Calculated properties

Compound; Symmetry; Case; Theory; Result; observed
PW; No. 225; at 2.5 GPa; PBEsol; "density 12.09 g/cm³; mean distance to the nearest neighbour 2.452 Å; shortest distance from W to another atom 2.452 Å"; PW (MnP type, Pnma) at ambient pressure: density 12.06 g/cm³ (direct density measurement)
cubic perovskite CdCl₃Cs; -; +3% biaxial strain in the (001) plane; PBEsol; "density 3.967 g/cm³; mean distance to the nearest neighbour 2.837 Å; shortest distance from Cl to its first shell of neighbours 2.557 Å; longest distance from Cl to its first shell of neighbours 2.683 Å; strain normal to the (001) plane -1.821 %"; unstrained CdCl3Cs (P63/mmc): density 3.96 g/cm³ (single crystal, measured density)
Ag₂Au₉In₃Ni; No. 156; -; PBE; "density 12.90 g/cm³; mean distance to the nearest neighbour 2.724 Å; lattice constant a 4.550 Å; lattice constant c 17.17 Å; mean distance from the Ni site to its 11 nearest neighbours 2.820 Å"; -
Co₂MnPd₅; No. 6; -; PBEsol; "density 10.81 g/cm³; mean distance to the nearest neighbour 2.576 Å; lattice constant a 5.418 Å; lattice constant b 2.707 Å; lattice constant c 7.386 Å; β of the conventional cell 90.19 °"; -